Calculated properties

intermetallic YFe4Pt2 in #136 by DFT-r2SCAN => formation energy from the elements -0.42 eV per atom
Ag1 Cs1 K1 Nb1 S4 in #15, gap: HSE06, wavelength: 589, thickness: 500 by DFT-r2SCAN => computed EP at the smallest direct gap 0.20 eV
lutetium silicide (LuSi) in #62 by DFT-r2SCAN => K0 101 GPa
calcium iridium oxide (CaIr2O4) in #227 by DFT-HSE06 => computed minimum vertical gap between the valence and conduction bands 3.12 eV, computed electronic band gap Eg with SOC included 2.86 eV
intermetallic Pd3Hg7 in #71 by DFT-r2SCAN => net magnetic moment μ 0.00 μB per atom
B8 Ba23 O24 P8 Pb1 in #156 by DFT-r2SCAN => formation energy from the elements -2.45 eV per atom
C3 K5 N6 Tl1 in #1, (02-1) surface plane by DFT-r2SCAN => E_surf 0.26 J/m²
Cd4Te3Se in Pmm2 by HSE06 with spin-orbit coupling where it matters, averaged at 300 K, over all directions => HSE06 mean hole effective mass mh* 0.48 mₑ